{"compound": "Au3Pt(100) surface", "space_group": "I4/mmm", "system": "6.2 Å thick layer", "method": "LDA", "remark": "doubtful: it includes the strain energy of another functional's geometry", "surface energy [J/m2]": 1.92}